DFT results

r2SCAN and r2SCAN+rVV10 run on K2Se2 (#189) finished: max. polar LO freq. = 177 cm⁻¹
r2SCAN run on CaMgGe2O6 (C2/c) finished: max. polar LO freq. = 912 cm⁻¹
r2SCAN run on SmOF (#62) finished: max. polar LO freq. = 600 cm⁻¹
r2SCAN and r2SCAN+rVV10 run on CsDySiS4 (#19) finished: max. polar LO freq. = 588 cm⁻¹
r2SCAN and r2SCAN+rVV10 run on HgGeS (#156) finished: max. polar LO freq. = 386 cm⁻¹
r2SCAN and r2SCAN+rVV10 run on antifluorite Na2Se finished: max. polar LO freq. = 225 cm⁻¹
r2SCAN run on InBS2 (#166) finished: max. polar LO freq. = 752 cm⁻¹
r2SCAN run on Ba2Nb2O7 (Cmc21) finished: max. polar LO freq. = 873 cm⁻¹
r2SCAN run on Y2SeF4 (R-3m) finished: max. polar LO freq. = 469 cm⁻¹
r2SCAN and r2SCAN+rVV10 run on CsCl-type TlI (#221) finished: max. polar LO freq. = 88 cm⁻¹
r2SCAN+U and HSE06 run on Ni3Ti3Te2O16 (#8) finished: max. polar LO freq. = 788 cm⁻¹
r2SCAN+U and HSE06 run on BaCr(AsO4)2 (#12) finished: max. polar LO freq. = 920 cm⁻¹
r2SCAN run on BiB2O4(OH) (P31) finished: max. polar LO freq. = 3577 cm⁻¹
r2SCAN run on K3SiF7 (#127) finished: max. polar LO freq. = 800 cm⁻¹
r2SCAN run on Ag2S2O7 (#2) finished: max. polar LO freq. = 1319 cm⁻¹
r2SCAN run on ZnTeO4 (Pbcn) finished: max. polar LO freq. = 784 cm⁻¹
r2SCAN run on MgZrIrIn (#216) finished: max. polar LO freq. = 300 cm⁻¹
r2SCAN run on SrAlGeH (#156) finished: max. polar LO freq. = 1375 cm⁻¹
PBEsol+U run on Ba2SrIrO6 (#225) finished: max. polar LO freq. = 682 cm⁻¹
r2SCAN and HSE06 run on CuWO4 (#2) finished: max. polar LO freq. = 1026 cm⁻¹
r2SCAN run on NaSr3TaO6 (#167) finished: max. polar LO freq. = 644 cm⁻¹
r2SCAN and r2SCAN+rVV10 run on Ba6TeSe3S2 (C2/m) finished: max. polar LO freq. = 216 cm⁻¹
r2SCAN and HSE06 run on K3MnH5 (#140) finished: max. polar LO freq. = 1459 cm⁻¹
r2SCAN+U+rVV10 and HSE06 run on Mn3VSe4 (#215) finished: max. polar LO freq. = 285 cm⁻¹